Calculated properties

crystal & symmetry & system & functional & result \\
\hline
Y3Sc3SiSe3S2 & P1 & - & N12 & near-Fermi-level density of states (DOS, window half-width ≈ 0.4 eV) 0.447 states/eV per atom \\
delafossite CoPdO2 & R-3m & Ru_Co, 1 of 7 replaced & r2SCAN meta-GGA & near-Fermi-level density of states (DOS, window half-width ≈ 0.4 eV) 0.265 states/eV per atom; spin polarization ratio near the Fermi energy -26.77 %; net spin magnetisation per cell 0.712 Bohr magnetons; highest spin moment of any atom 0.872 Bohr magnetons \\